Computed values

4H-silicon carbide [P6₃mc, hexagonal], V_C–Si_C complex, 4H polytype, charge +1, spin 1/2, on the quasi-cubic site of C and the quasi-cubic site of C, about C1 symmetry, nucleus: Si with 4 Si at 2.16 to 2.21 Å, part of the defect, 3.5 Å from the atom with the most spin by DFT-HSE06 (remark: the isotropic part lacks core polarization) → isotropic ²⁹Si hyperfine coupling a -3.48 MHz, axial ²⁹Si hyperfine coupling b (A∥ = a + 2b) -4.33 MHz
bare Cu(111) substrate, ordered monolayer of the thiol C12H10S (R-SH → RS* + ½ H2, R = biphenyl-4-yl), 5.21 molecules per nm², 2 per cell by optB88-vdW on rev-vdW-DF2 geometries (remark: this kind of calculation missed its lab check; without the metal adatoms that real thiolates bind; such changes were mostly too negative; noisy by about 0.05 eV) → change in work function on coating -1.48 eV
amorphous InGaZnO4 of low density (5.53 g/cm³), O atom (bonded to 2 In and 2 Zn; to 2 In and 1 Zn without the defect; 3.69 Å from the defect) at interstitial H (charge +1; as a hydroxyl; nearest metals In at 2.6 Å, In at 2.6 Å, In at 2.7 Å, Ga at 2.8 Å and Ga at 2.8 Å) by DFT-r2SCAN (remark: such values missed their lab check; a learned potential made the glass; includes a lasting rearrangement of the glass) → quadrupole coupling C_Q of ¹⁷O -3.59 MHz, field-gradient asymmetry η 0.57
gaseous CH3C(O)CHC(CH3)NH by ωB97M-V//ωB97X-D3(BJ) (remark: not checked against measurements) → adiabatic electron affinity 2.34 eV
5-atom iridium nucleus on the clean TiN(100) surface, lowest form found, unreacted with the surface by RPBE (remark: the same calculation in r2SCAN+rVV10 missed its lab check; a larger cell may hold a lower, longer shape) → binding energy per atom against isolated adatoms (positive if bound) 1.04 eV, energy to detach one atom as an isolated adatom 1.15 eV, energy per atom relative to the bulk metal 1.59 eV, binding energy per atom against free atoms (positive if bound) 4.94 eV, energy to split into adsorbed clusters of 3 and 2 atoms 1.83 eV
bare monoclinic HfO₂(1̄11) substrate, ordered monolayer of the carboxylic acid C7H6O2 (R-COOH → RCOO* + H*, R = phenyl, H* on a surface anion), 2.29 molecules per nm², 1 per cell by rev-vdW-DF2 (remark: not checked against measurements) → reaction energy per molecule (from the uncoated surface and the gas, negative if favourable) -2.73 eV, reaction energy per area (from the uncoated surface and the gas, negative if favourable) -6.3 eV/nm²
zinc blende gallium arsenide, Nᵢ, charge -1 by DFT-PBEsol (remark: from a small supercell, whose images affect the defect strongly; rough, as it relaxed to another structure than r2SCAN's; that move may be an artifact of one k-point; rough, as its distortion may be an artifact of one k-point) → on-site force constant of N (softest direction) 1.7 eV/Å², on-site force constant of N (intermediate direction) 18.1 eV/Å², on-site force constant of N (stiffest direction) 27.2 eV/Å²
a single Ru adatom on Ag(110) by transition-state theory on RPBE with r²SCAN+rVV10's prefactor (remark: the same calculation in r2SCAN+rVV10 missed its lab check on barriers; the adatom is metastable, as it's lower once it enters or rearranges the surface; the prefactor is assumed, and may be tenfold off) → rate per path of exchange with a surface atom (25 °C) 1.5e+08 s⁻¹, rate per path of exchange with a surface atom (100 °C) 1.1e+09 s⁻¹, rate per path of exchange with a surface atom (250 °C) 9.7e+09 s⁻¹, rate per path of exchange with a surface atom (400 °C) 3.3e+10 s⁻¹
the gas-phase ion-pair formation e⁻ + YCl3(OMe2) → YCl3⁻ + Me2O⁺ + e⁻ by r²SCAN-D4//ωB97X-D3(BJ) (remark: not checked against measurements) → thermochemical threshold energy at 0 K 9.27 eV
zinc-blende GeSi [F-43m], interstitial Ni, ordered model, neutral, 1e20 defects/cm³ by HSE06 (partly with r²SCAN force constants) + T-matrix and Boltzmann transport (remark: the same calculation in r2SCAN missed its lab check; the real, disordered material conducts heat much less well; rough, as an atom is too loosely held to be harmonic) → reduction of the lattice thermal conductivity at 300 K 56 %, added thermal resistivity at 300 K 9.4 m K/kW
the aqueous cleavage of the Si-Si bond of Si(SiH3)F2-SiH3 (a cluster model of silicon) by HCl, 3 further explicit waters, etchant at 1 mol/L, its parts already together, associative path by ωB97M-V/C-PCM//B3LYP-D4 (remark: this method missed its lab check; in ωB97M-V/SMD it lies below a neighboring minimum, so is no barrier from that side) → Gibbs energy of the first transition state relative to the separated reactants (Si-Cl forms and H transfer, 25 °C) 25.6 kJ/mol
amorphous In-Ga-Zn oxide (In:Ga:Zn = 2:1:3), O atom (bonded to 2 In and 2 Zn; 3.81 Å from the defect) at interstitial H (charge -1; as H on metal; nearest metals Zn at 1.6 Å, Zn at 1.9 Å, Zn at 2.1 Å, Zn at 2.3 Å and Zn at 3.0 Å) by DFT-r2SCAN (remark: such values missed their lab check; a learned potential made the glass; usually not the lowest form at this charge; the sign means little, as η is near 1) → quadrupole coupling C_Q of ¹⁷O 1.56 MHz, field-gradient asymmetry η 0.94
gas-phase B(O)H fragmenting into BH and atomic oxygen by r²SCAN-D4//ωB97X-D3(BJ) (remark: not checked against measurements) → bond dissociation energy at 0 K 9.85 eV
interstitial O in amorphous In-Zn oxide (In:Zn = 1:3), at a site where it rests at charge 0 as a peroxide ion, with O bonded to Zn at 2.08 Å, In at 2.27 Å, and O bonded to Zn at 2.02 Å, Zn at 2.02 Å, Zn at 2.05 Å by HISS (remark: a learned potential made the glass; not checked against measurements, and a related check on crystals missed; a single hole may be bound too weakly; one site in one model; includes a lasting rearrangement of the glass) → effective correlation energy U -1.44 eV
monoclinic ordered Ga₀.₁₂₅Al₀.₈₇₅N [Cm, monoclinic], Bi_Ga, an ordered alloy by DFT-HSE06 → emission width at 300 K (hole capture at charge 0) 0.56 eV
the gas-phase dissociation AlH3(PMe3) → AlH3 + PMe3 by r²SCAN-D4//ωB97X-D3(BJ) (remark: not checked against measurements) → bond dissociation energy at 0 K 1.24 eV
substitutional magnesium on an tantalum site in a-Ru₃₇Ta₃₇N₂₆, mean over sites by DFT-r2SCAN (remark: not checked against measurements; a learned potential made the glass; only 2 sites gave a value; sites were chosen for an easy hop of the host's atom) → binding energy to a neighbouring Ta vacancy (positive if they attract) -0.16 eV, barrier to hop into a neighbouring Ta vacancy 0.49 eV, activation energy of the vacancy hop relative to Ta's own (barrier difference less binding) -0.86 eV
the gas-phase dissociative ionization e⁻ + SiFCl3 → SiCl3 + F⁺ + 2 e⁻ by B2GP-PLYP-D3(BJ)//ωB97X-D3(BJ) (remark: not checked against measurements) → thermochemical threshold energy at 0 K 23.90 eV
α-cristobalite SiO₂(101) surface with 4.9 single silanol groups per nm², Ta atom (in C10H29N4Ta; bonded to 4 N, and to O of the surface) of reacted Ta(NtBu)(NMe2)3 (turned into C10H29N4Ta (with H2 from the slab, on O)), coverage 0.61 per nm² by r²SCAN ΔSCF on r²SCAN+rVV10 geometries (remark: its lab check passed, but had no case like this; its calibration, in a metal, may not carry over; other products may be lower; less sure for a transition metal in a compound) → core-level Ta 4f7/2 binding energy (from the vacuum level of the adsorbate-free surface, calibrated to one measured line) 30.51 eV
aqueous oxidation of the Si-Sb bond of SiH2(OH)-SbH2 (a cluster model of antimony-doped silicon) by H2O2, 3 further explicit waters, etchant at 1 mol/L, multistep oxidation by PBE0-D3(BJ)/SMD//B3LYP-D4 (remark: this method missed its lab check) → Gibbs energy of the reactant complex relative to the separated reactants (25 °C) 18.8 kJ/mol, Gibbs energy of the first intermediate relative to the separated reactants (adduct, 25 °C) 69.4 kJ/mol, Gibbs energy of the second transition state relative to the separated reactants (Si-Sb breaks, 25 °C) 79.5 kJ/mol, Gibbs energy of the second intermediate relative to the separated reactants (with the bond broken and a new group on the center, 25 °C) 63.1 kJ/mol, Gibbs energy of the third transition state relative to the separated reactants (Sb-O forms, O-O breaks and H transfer, 25 °C) 77.5 kJ/mol, Gibbs energy of the product complex relative to the separated reactants (25 °C) -390.6 kJ/mol
the reaction SiHCl2* → SiCl2* + H* on Si-terminated PtSi(011) (axes b < a < c) by r²SCAN+rVV10//rev-vdW-DF2 (remark: not checked against measurements) → reaction energy (each species adsorbed separately) -0.32 eV
amorphous phase of In-Ga-Zn-O with 5:1:6 cation stoichiometry, In atom (bonded to 5 O; to 6 O without the defect; 2.66 Å from the defect) at an O vacancy (charge 0; the missing O was bonded to 2 In, 1 Ga and 1 Zn; nearest metals Ga at 1.6 Å, In at 1.8 Å, Zn at 2.3 Å, In at 2.7 Å and In at 3.5 Å) by DFT-r2SCAN (remark: not checked against measurements; a learned potential made the glass; with the core hole its sign may differ) → initial-state In 1s binding-energy shift (relative to its element's mean in the defect-free film) -0.10 eV, initial-state In 1s binding-energy shift (relative to the same atom without the defect) 0.02 eV
SiO2 on Si(001) under 1.5% biaxial tension, Si dangling bond (backed by three Si, a model of the Pb1 centre) near the interface, 1.1 Å into the Si from interface 1 by HISS (remark: one site in one model; one charge is only metastable; the same calculation in HSE06 failed its lab check) → transition level above valence band of Si (0/-1) 1.35 eV
gaseous P(NMe2)3⁺, doublet, cation of: tris(dimethylamino)phosphine by ωB97X-D3(BJ) → zero-point energy 6.865 eV
Hf₀.₅Zr₀.₅O₂ (polar orthorhombic, Pca2_1) co-doped with Y on 6.25% and Ti on 3.12% of cation sites, with charge-compensating vacancies on 1.56% of the O sublattice, stress-free, one quasi-random Zr15Hf14Y2TiO63 cell by r²SCAN+rVV10 (remark: not checked against measurements) → Hill bulk modulus 215 GPa, Hill shear modulus 104 GPa
reaction Cu(hfac)2* → Cu(CF3C(O)CC(CF3)O)(hfac)* + H* on Al-terminated θ-CuAl2(001) precovered with 1.1 hfac per nm², 1.83 nm² cell, hfac: hexafluoroacetylacetonate by harmonic transition-state theory on r²SCAN+rVV10//rev-vdW-DF2 (remark: the same calculation in rev-vdW-DF2 missed its lab check on clean surfaces' barriers; the surface itself rearranges; the layer rearranges into a higher form than its reference, and a lower one may exist; may be too fast, as any rise to the separated fragments isn't counted) → log10 of the forward rate constant in s⁻¹ (200 °C) -15.3, log10 of the forward rate constant in s⁻¹ (300 °C) -10.2, log10 of the forward rate constant in s⁻¹ (400 °C) -6.6, log10 of the reaction probability per collision from the gas (300 °C, if the layer doesn't block it) 0.0
hydroxylated alpha-Al₂O₃ (0001) surface with 15.3 bridging OH groups per square nanometre, reaction O-H* + (O)2AlMe* → (O)3Al* + CH4 (later ligand exchange; following O-H* + AlMe3 → O-AlMe2* + CH4 and then O-H* + O-AlMe2* → (O)2AlMe* + CH4; the grafted Al is bonded to one Al, two O and one OH of the surface), 1.37 nm² cell by ωB97M-V//r²SCAN+rVV10 (remark: not checked against measurements) → reaction energy (to the separated products) 1.86 eV, reaction energy (to the separated products, at the best site found) 1.43 eV
gaseous SnH⁺, singlet, cation of: tin monohydride by ωB97X-D3(BJ) → Hirshfeld charge on the Sn atom 1.06 e, Hirshfeld charge on the H atom -0.06 e
the reaction Hdmap* → dmap* + H* on Ni-terminated δ-Ni2Si(100) (axes b < a < c), Hdmap: 1-dimethylamino-2-propanol, dmap: 1-dimethylamino-2-propoxide by RPBE//rev-vdW-DF2 → activation barrier from the adsorbed reactant 0.91 eV, energy of the transition state relative to the gas-phase reactant 0.50 eV
the gas-phase dissociation Si(OH)2 → Si(OH) + OH by B2GP-PLYP-D3(BJ)//ωB97X-D3(BJ) (remark: not checked against measurements) → bond dissociation energy at 0 K 5.32 eV
gaseous WCl5(OEt), name: pentachloro(ethoxo)tungsten by PBE0-D3(BJ)//ωB97X-D3(BJ) (remark: not checked against measurements) → vertical ionization energy 10.31 eV, vertical electron affinity 3.38 eV, adiabatic electron affinity 3.61 eV, anion vertical detachment energy 3.77 eV
gas-phase dissociative ionization e⁻ + HfI(NMe2) → HfI⁺ + NMe2 + 2 e⁻ by CCSD(T)//ωB97X-D3(BJ) (remark: not checked against measurements) → thermochemical threshold energy at 0 K 11.13 eV